At the MACE-MPA-0 (machine-learned potential) level, the (010) TiHfSe4 surface (Pc) (6.5 Å film) (remark: doubtful) shows a surface energy γ of 0.05 J m-2.